Simulation summary

formula & system & functional & remark & result \\
\hline
amorphous In-Zn oxide (In:Zn = 1:5) & Zn atom (bonded to 4 O at 1.88 to 2.11 Å), defect-free, quenched sample 6 & HSE06 on r2SCAN geometries & such values missed their lab check; a learned potential made the glass & QCC C_Q for Zn-67 -24.4 MHz \\
amorphous In-Ga-Zn oxide (In:Ga:Zn = 3:2:1) & Zn atom (neighbours O at 1.95, 1.96 and 1.97 Å; H at 1.85 Å; nearest metal Zn at 3.09 Å; 1.85 Å from the defect) at an O vacancy holding one H (charge +1; as H on metal; the missing O was bonded to 1 In, 1 Ga and 2 Zn; nearest metals In at 2.0 Å, Zn at 2.1 Å, Zn at 2.3 Å, Ga at 2.5 Å and In at 3.6 Å) & DFT (r2SCAN) & such values missed their lab check; a learned potential made the glass; includes a lasting rearrangement of the glass; the sign means little, as η is near 1 & QCC C_Q for Zn-67 24.8 MHz; quadrupole asymmetry parameter η 0.88 \\